Simulation summary

crystal & symmetry & case & theory & result \\
\hline
CoTaB$_{2}$ & #62 & dilute Cu impurity & r2SCAN & heat of solution of Cu 0.68 eV; heat of solution of Cu at saturation 0.68 eV; change of volume by one atom of Cu 1.3 Å³; excess of the heat at saturation over that from the element 0.00 eV \\
Ni$_{3}$Ge$_{2}$Si & #14 & - & r2SCAN & shear modulus 74 GPa; Young's modulus 192 GPa \\